PdNi3Ge4 [Pm] was studied in DFT (r2SCAN), where its 400–700 nm absorption cross section per volume of a sphere in water in the small-particle limit equals 14 μm²/μm³ and its 700–1350 nm absorption cross section per volume of a sphere in water in the small-particle limit equals 5.4 μm²/μm³.